Simulation summary

Hf1 N2 Sc1(110) slab [P4/mmm], thickness t = 6.7 Å | DFT (LDA) | E_vac − E_F: 2.34 eV
Ag3 Ca1 In1(100) slab [I4mm], thickness t = 6.2 Å | N12 | E_vac − E_F: 3.10 eV
In1 Sb2 Zn2(11-20) slab [P-3m1], thickness t = 6.5 Å | DFT-PBEsol | E_vac − E_F: 4.65 eV
Au2 In1 Sr1(10-10) slab [P6_3/mmc], thickness t = 4.1 Å | r2SCAN+SOC | E_vac − E_F: 3.28 eV
YNi2B2C [I4/mmm], (100) surface, 5.3 Å film | DFT-PBEsol | E_vac − E_F: 4.13 eV
Ag3 Mn1 Se4(100) slab [I-42m], thickness t = 11.7 Å | DFT-PBEsol | E_vac − E_F: 5.36 eV
orthorhombic Ti3Sn(010) slab, thickness t = 5.2 Å | hybrid DFT (HSE06) | E_vac − E_F: 4.30 eV
Eu1 Mg2, slab cut parallel to the (10-10) plane, ca. 11 Å thick, outermost europium exchanged for strontium | hybrid DFT (HSE06) | E_vac − E_F: 2.82 eV